Calculated properties

Formula; System; Theory; Remark; Result
hydroxylated (101) face of α-cristobalite (SiO2) bearing 4.9 Q³ silanols per nm²; "etch step (*O)3ZrF + HCl(g) → (*O)2ZrClF···*OH (HCl adding across the Zr-O back bond; Zr in place of the reacting Si atom), 1.63 nm² slab model"; r2SCAN+rVV10; charges from the smooth valence density; "total Bader charge of the atoms that came from the gas (at the transition state) -0.03 e; total Bader charge of the atoms that came from the gas (with the products adsorbed) 0.01 e"
β-Si3N4(0001) surface with 6.0 OH groups and 6.0 NH groups per nm²; etch step (*N)2(*NH)Si(OH) + HCl(g) → (*N)(*NH)SiCl(OH) + *NH (HCl breaking the Si-N back bond (to *N)), 1.50 nm² slab model; r2SCAN+rVV10; "the surface is metastable, as it has a lower form; charges from the smooth valence density"; total Bader charge of the atoms that came from the gas (with the products adsorbed) -0.29 e